Formula; Space group; Functional; Plasma frequency [eV]; Root-mean-square Fermi velocity [×10⁵ m/s]; Electrical resistivity times electron MFP [×10⁻¹⁶ Ω m²]; Plasma frequency along the direction where it is lowest [eV]; max. plasma freq. [eV]; ρλ product along the best axis [×10⁻¹⁶ Ω m²]
intermetallic FePt4ZnGa2; #123; r2SCAN; 5.35; 7.73; 13.9; 2.93; 6.21; 10.6
intermetallic MnBe12; #139; r2SCAN; 4.16; 5.47; 17.5; 3.75; 4.88; 12.9